DFT results

| compound | symmetry | method | result |
|---|---|---|---|
| Cd$_{2}$SeTe | P4mm, tetragonal | rVV10 | volumetric mass density 6.302 g/cc; average nearest-neighbor distance 2.799 angstrom; unit cell dimension a 4.065 angstrom; unit-cell parameter c 6.880 angstrom; mean Cd-site bond distance (CN = 3) 2.899 angstrom |
| GaSTeTl | Fmmm, orthorhombic | DFT-r2SCAN | volumetric mass density 6.592 g/cc; average nearest-neighbor distance 2.841 angstrom; unit cell dimension a 7.164 angstrom; lattice parameter b 10.56 angstrom; unit-cell parameter c 11.56 angstrom; mean Tl-site bond distance (CN = 4) 2.757 angstrom |